Calculated properties

When an O atom (bonded to 1 In, 1 Ga and 2 Zn at 1.93 to 2.15 Å) in amorphous InGaZnO4 of low density (4.75 g/cm³) (defect-free, quenched sample 4) is calculated with LAK on r2SCAN geometries (remark: such values missed their lab check; a learned potential made the glass), the ¹⁷O quadrupolar coupling constant C_Q is 1.77 MHz.